1. Si (space group #227), ordered alloy with Ge substituting for 1 of 2 Si atoms, cell formula SiGe, SG F-43m, charge 0, tensile axis [111], other σij = 0: r2SCAN meta-GGA strain energy (at 15% tensile strain) 207.7 meV/atom, strain energy (at 17.5% tensile strain) 265.3 meV/atom, strain energy (at 20% tensile strain) 323.4 meV/atom, strain energy (at 22.5% tensile strain) 379.3 meV/atom
2. Ta (space group Im-3m), in shear on (123) along [11-1], other stresses relaxed: r2SCAN meta-GGA strain energy (at 11.4% shear strain) 39.1 meV/atom, strain energy (at 12.2% shear strain) 43.8 meV/atom, strain energy (at 14% shear strain) 53.9 meV/atom, strain energy (at 17.5% shear strain) 80.0 meV/atom, strain energy (at 21% shear strain) 114.7 meV/atom, strain energy (at 23% shear strain) 137.2 meV/atom
3. GaAs (space group #216), ordered alloy with Be substituting for 1 of 8 Ga atoms, Ga7BeAs8 (F-43m), uncharged cell, pure shear stress on (111) along [11-2], other stresses zero: r2SCAN meta-GGA strain energy (at 42% shear strain) 272.6 meV/atom, strain energy (at 45.5% shear strain) 306.2 meV/atom
4. AlN (space group #186), B4 structure, biaxial tension with εxx = εyy and σzz = 0, z ⊥ (11-20): r2SCAN meta-GGA strain energy (at 12% biaxial strain) 364.3 meV/atom, strain energy (at 14% biaxial strain) 478.1 meV/atom, strain energy (at 16% biaxial strain) 599.0 meV/atom, strain energy (at 18% biaxial strain) 723.4 meV/atom, strain energy (at 20% biaxial strain) 758.8 meV/atom
5. Cu (space group Fm-3m), in shear on (111) along [11-2], other stresses relaxed: r2SCAN meta-GGA strain energy (at 15.8% shear strain) 19.8 meV/atom, strain energy (at 17.5% shear strain) 22.7 meV/atom
6. Al2O3 (space group R-3c), corundum-type structure, in uniaxial strain normal to (11-20), lateral lattice held: r2SCAN meta-GGA strain energy (at 1.2% tensile strain) 1.9 meV/atom, strain energy (at 3% tensile strain) 11.4 meV/atom, strain energy (at 6% tensile strain) 43.4 meV/atom, strain energy (at 9% tensile strain) 91.8 meV/atom, strain energy (at 12% tensile strain) 151.8 meV/atom
7. Al (space group #225), under hydrostatic tension: r2SCAN meta-GGA strain energy (at 12% mean linear strain) 389.1 meV/atom, strain energy (at 14% mean linear strain) 492.0 meV/atom, strain energy (at 16% mean linear strain) 597.2 meV/atom
8. SrTiO3 (space group #221), cubic perovskite, (001)[110] shear, remaining stress components relaxed: r2SCAN meta-GGA (remark: in r2SCAN the structure is unstable, or nearly so, even before it's strained) strain energy (at 1.4% shear strain) 0.9 meV/atom, strain energy (at 3.5% shear strain) 5.6 meV/atom, strain energy (at 7% shear strain) 22.3 meV/atom, strain energy (at 10.5% shear strain) 50.3 meV/atom, strain energy (at 14% shear strain) 89.5 meV/atom, strain energy (at 17.5% shear strain) 139.7 meV/atom
9. MgO (space group #225), shear plane (110), shear direction [001], remaining stresses zero: r2SCAN meta-GGA strain energy (at 21% shear strain) 203.8 meV/atom, strain energy (at 24.5% shear strain) 278.1 meV/atom, strain energy (at 28% shear strain) 364.2 meV/atom
10. PtAl2 (space group #225), CaF2-type, under uniaxial tensile stress along [100]: r2SCAN meta-GGA (remark: past the first instability in r2SCAN) strain energy (at 55% tensile strain) 1083.6 meV/atom, strain energy (at 57.5% tensile strain) 1163.2 meV/atom, strain energy (at 60% tensile strain) 1241.7 meV/atom, strain energy (at 62.5% tensile strain) 1318.5 meV/atom
11. CoSi2 (space group #225), CaF2-type, under uniaxial tensile stress along [110]: r2SCAN meta-GGA strain energy (at 1% tensile strain) 0.8 meV/atom, strain energy (at 2.5% tensile strain) 5.4 meV/atom, strain energy (at 5% tensile strain) 22.4 meV/atom, strain energy (at 7.5% tensile strain) 50.7 meV/atom, strain energy (at 10% tensile strain) 89.0 meV/atom, strain energy (at 12.5% tensile strain) 135.4 meV/atom
12. RuSi (space group #221), [110] tensile deformation with full transverse and shear relaxation: r2SCAN meta-GGA (remark: past the first instability in r2SCAN) strain energy (at 22.5% tensile strain) 355.0 meV/atom, strain energy (at 25% tensile strain) 412.8 meV/atom, strain energy (at 27.5% tensile strain) 469.9 meV/atom, strain energy (at 30% tensile strain) 525.7 meV/atom